Simulation summary

Task: estimate the DFT-HSE06 result for orthorhombic ScAlTe₃ [Pmm2] (superlattice with a 2 + 2 repeat).
Answer: formation energy -0.83 eV/atom

Q: What does PET-OMat-S (machine-learned potential) give for rhombohedral Ir₃Au₂ [R3̄m]?
A: The formation energy is 0.27 eV/atom.